Computed values

| compound | case | functional | remark | result |
|---|---|---|---|---|
| bare Mo(110) | reaction AlEt3 → AlEt2* + Et* (AlEt3 = triethylaluminium) at a full inhibitor layer of aniline (bound by aniline → C6H6N* + ½ H2; 2.6 per nm²), less one molecule per cell,, 1.54 nm² cell | r2SCAN+rVV10 | an unconfirmed saddle | interatomic distance between the reacting aluminum and carbon atoms at the transition state 2.69 Å; interatomic distance between the reacting aluminum and molybdenum atoms at the transition state 3.10 Å; interatomic distance between the reacting carbon and molybdenum atoms at the transition state 2.27 Å |
| pristine W(110) | reaction AlMe3 → AlMe2* + Me* (AlMe3 = trimethylaluminium) at a full inhibitor layer of (dimethylamino)trimethylsilane (bound by SiMe3(NMe2) → SiC5H14N* + ½ H2; 2.0 per nm²), less one molecule per cell,, slab cell with a surface area of 1.48 nm² | r2SCAN+rVV10 | - | interatomic distance between the reacting aluminum and carbon atoms at the transition state 2.53 Å; interatomic distance between the reacting aluminum and tungsten atoms at the transition state 2.72 Å; interatomic distance between the reacting carbon and tungsten atoms at the transition state 2.30 Å |
| pristine Ru(0001) | reaction AlEt3 → AlEt2* + Et* (AlEt3 = triethylaluminium) at a full inhibitor layer of aniline (bound by aniline → C6H6N* + ½ H2; 1.9 per nm²), less one molecule per cell,, slab cell with a surface area of 1.57 nm² | r2SCAN+rVV10 | an unconfirmed saddle | interatomic distance between the reacting aluminum and carbon atoms at the transition state 3.67 Å; interatomic distance between the reacting aluminum and ruthenium atoms at the transition state 3.18 Å; interatomic distance between the reacting carbon and ruthenium atoms at the transition state 2.18 Å |